First-principles data

At the PBEsol+U level, Mn2SeTe [Cm] shows a net spin moment of 0.0 μ_B/atom. According to MS0, Co5NiO8 [F-43m] has a net spin moment of 1.4 μ_B/atom. At the HSE06 hybrid DFT level, RbGdTe2 [R-3m] (on the lattice of RbCeTe2) shows a net spin moment of 1.8 μ_B/atom. At the OFR2 level, VZnGa [P63/mmc] shows a net spin moment of 0.4 μ_B/atom.